According to DFT-r2SCAN, an O atom (bonded to 1 Ga and 2 Zn at 1.80 to 1.97 Å) in amorphous Ga-Zn-O with Ga:Zn = 1:2 (defect-free, quenched sample 7) (remark: such values missed their lab check; a learned potential made the glass) has a ¹⁷O quadrupolar coupling constant C_Q of 4.13 MHz and an EFG asymmetry parameter η of 0.26.

At the ωB97M-V/SMD//B3LYP-D4 level, the third transition state in the aqueous cleavage of the Si-H bond of SiH(NH2)2-H (a cluster model of hydrogen-rich nitride or polysilazane) by HF (3 further explicit waters, etchant at 1 mol/L, associative path; at this point: Si-H breaks and H transfer) shows a Wiberg bond index (WBI) for the Si-H bond to the departing group of 0.17, an IAO partial charge of the central Si of 1.59 e and an IAO charge on the leaving H of -0.59 e.